Simulation summary

Crystal, Case, Method, Remark, Result
"chlorinated rutile TiO2(110), with 2.6 terminal Cl and 2.6 bridging Cl per nm²", "surface Ti atom (bonded to 5 O and Cl; 2.7 Å below the adsorbate-free surface's top heavy atom) beside reacted F2 (split into 2 × F (on Ti)), adsorbate coverage of 0.87 per nm²", PBEsol ΔSCF on r²SCAN+rVV10 geometries, "its lab check passed, but had no case like this; its calibration, in a metal, may not carry over; other products may be lower; less sure, as electrons probably drifted into a level that the hole pulls down; less sure for a transition metal in a compound", "Ti 2p3/2 BE (vs. E_vac of the adsorbate-free surface, one-point calibration to experiment) 463.59 eV"
clean (001) face of TiSi2 in the C54 structure, "surface Ti atom (bonded to 6 Si, and to C of the adsorbate; 0.1 Å below the adsorbate-free surface's top heavy atom; one of 2 alike) beside reacted CF (split into C (on Si and Ti) and F (on Ti)), adsorbate coverage of 0.64 per nm²", r²SCAN ΔSCF on r²SCAN+rVV10 geometries, "its lab check passed, but had no case like this; the thin slab distorts; the surface is metastable, as it has a lower form; its calibration, in a metal, may not carry over; other products may be lower", BE(Ti 2p3/2) relative to the Fermi edge with single-line experimental calibration 453.83 eV